{"compound": "SnHfS₂Se₂", "space_group": "Cm, monoclinic", "system": "-3% [001] uniaxial strain", "method": "r2SCAN+D3(BJ)", "longest distance from Sn to its first shell of neighbours [Å]": 2.653, "mean transverse strain [%]": 0.752}
{"compound": "AlGa₃P₂Sb₂", "space_group": "P3m1, trigonal", "method": "r2SCAN+rVV10", "density of states within about 0.2 eV of the Fermi level [states/eV per atom]": 0.021}
{"compound": "MnS₂", "space_group": "R3̄m, rhombohedral", "system": "biaxial ε∥ = +2.4%, (0001) plane", "method": "DFT-HSE06", "net magnetic moment [μB/atom]": 1.00}
{"compound": "WPbF₆", "space_group": "Fm3̄m, cubic", "system": "in the CaWF₆ lattice", "method": "DFT (LDA)", "remark": "doubtful: the average over energy may be far from the value at the Fermi level itself, and can even change the other way", "density of states within about 0.2 eV of the Fermi level [states/eV per atom]": 1.817}
{"compound": "KHClI", "space_group": "Pm, monoclinic", "system": "pressure: 2 GPa", "method": "PET-OMat-S (machine-learned potential)", "volume [Å³/atom]": 28.5}
{"compound": "Sr2BiNbO6", "space_group": "C2/m", "method": "r2SCAN+rVV10", "formation energy [eV/atom]": -2.74}
{"compound": "Mg5S3SeTe", "space_group": "Imm2", "method": "DFT-r2SCAN", "lowest optical phonon at the zone centre (negative if imaginary) [cm⁻¹]": 50.36, "mean electronic relative permittivity": 4.170, "long-wavelength refractive index (mean over directions)": 2.042}
{"compound": "InBPAs", "space_group": "Pmm2", "method": "WC", "computed band gap [eV]": 0.00}
{"compound": "LaAsO₃", "space_group": "R3m, rhombohedral", "method": "DFT-r2SCAN", "static dielectric constant": 8.2}
{"compound": "Pb3SrNb2O9", "space_group": "P-3m1", "method": "DFT-PBEsol", "lowest optical phonon at the zone centre (negative if imaginary) [cm⁻¹]": -144.2, "mean electronic relative permittivity": 5.481, "long-wavelength refractive index (mean over directions)": 2.341, "birefringence (extraordinary less ordinary index)": -0.425}
{"compound": "InLaSe₂", "space_group": "R3m, rhombohedral", "method": "DSH+SOC", "computed band gap [eV]": 1.75}
{"compound": "CdCa₂NSb", "space_group": "P4/mmm, tetragonal", "method": "HSE12", "lowest optical phonon at the zone centre (negative if imaginary) [cm⁻¹]": 35.27}
{"compound": "Lu₂Ba₃Se₆", "space_group": "I4/mmm, tetragonal", "method": "DFT-r2SCAN", "remark": "without LO-TO splitting", "highest zone-center phonon frequency [cm-1]": 236}
{"compound": "Ni2In-type SrF₂", "method": "DFT (LDA)", "formation energy [eV/atom]": -4.05, "experiment": "SrF2 (cubic, Fm-3m): formation enthalpy -1217.1 kJ/mol (298 K)"}
{"compound": "Pb₂CGe", "space_group": "P3m1, trigonal", "method": "DFT (LDA)", "volume [Å³/atom]": 22.8}
{"compound": "MgCdCuInSe4", "space_group": "Cm", "method": "PBEsol+D3", "remark": "doubtful: it includes the strain energy of another functional's geometry", "energy of mixing from Mg2CuInSe4 and Cd2CuInSe4 in the Cm structure [meV/atom]": 0.596}